DFT-HSE06 run on hexagonal VTe2 [P-6m2, No. 187], +2% biaxial strain parallel to (0001) finished: largest local spin magnetic moment μ_spin = 1.516 Bohr magnetons
optPBE-vdW run on orthorhombic K2PtAs2 [Cmcm, No. 63], lattice fixed to that of K2PtP2 finished: softest optical mode frequency at q = 0 (negative if unstable) = 14.76 cm⁻¹